Calculated properties

gas-phase dissociative ionization e⁻ + PdH(acac) → PdH⁺ + acac + 2 e⁻, acac: acetylacetonato / ωB97M-V//ωB97X-D3(BJ) (remark: not checked against measurements) / thermochemical threshold energy at 0 K 10.95 eV
gaseous MoCl(OH)4 / PBE0-D3(BJ) / Mo-Cl distance (centre to ligand) 2.413 Å / shortest Mo-O distance (centre to ligand) 1.852 Å / longest Mo-O distance (centre to ligand) 1.870 Å / intrinsic atomic orbital charge on the central Mo 1.77 e / Bader charge on the central Mo 2.58 e
polar Pca2₁ phase of ZrO<sub>2</sub> with 25 cat.% Ce, zero external stress, random alloy modelled by one Zr<sub>24</sub>Ce<sub>8</sub>O<sub>64</sub> SQS / hybrid DFT (HSE06) (remark: not checked against measurements; the polar phase is strongly distorted) / lattice constant a 5.331 Å / lattice constant b 5.161 Å / lattice constant c 5.184 Å
reaction NbF<sub>5</sub>(PH<sub>3</sub>)(g) + e⁻ → NbF<sub>4</sub>(PH<sub>3</sub>)⁻(g) + F(g) / r2SCAN-D4//ωB97X-D3(BJ) (remark: not checked against measurements; a ground state's spin is unsure) / thermochemical threshold energy at 0 K 4.19 eV
clean TiN (100) facet, reaction [C5H7O2]* + Mo(NtBu)2(NMe2)2 → NMe2* + [C5H7O2]Mo(NtBu)2(NMe2)* (Mo(NtBu)2(NMe2)2 = bis(tert-butylimido)bis(dimethylamido)molybdenum) at a full inhibitor layer of acetylacetone (enol) (bound by Hacac → C5H7O2* + ½ H2; 3.4 per nm²), less one molecule per cell,, 1.78 nm² slab cell, gas phase at 10 Pa / transition-state theory on r2SCAN+rVV10 (remark: not checked against measurements; an unconfirmed saddle; other bonds change too; with estimated vibrations) / log10 of the net rate per site in s⁻¹, ignoring competing reactions (150 °C) -31.9 / log10 of the net rate per site in s⁻¹, ignoring competing reactions (250 °C) -27.2 / log10 of the net rate per site in s⁻¹, ignoring competing reactions (350 °C) -24.0
clean Cu(111) surface, reaction Ru(EtCp)2 → C14H17Ru* + H* (by C-H scission; Ru(EtCp)2 = bis(ethylcyclopentadienyl)ruthenium) at a full inhibitor layer of diethyl sulfide (bound by Et2S → C4H9S* + ½ H2; 2.7 per nm²), lateral cell area: 1.48 nm² / optB88-vdW//r2SCAN+rVV10 (remark: not checked against measurements; the inhibitors move aside, over an unknown barrier) / reaction energy (from the separated reactants to the adsorbed products) 0.61 eV
reaction SiH2* → SiH* + H* on Si-terminated ZrSi2(021) (axes c < a < b) / rev-vdW-DF2 (remark: not checked against measurements) / reaction energy (each species adsorbed separately) -0.47 eV
e + SbF<sub>5</sub> → F + SbF<sub>4</sub>+ + 2e (dissociative ionization, gas phase) / CCSD(T)//ωB97X-D3(BJ) (remark: not checked against measurements) / thermochemical threshold energy at 0 K 14.14 eV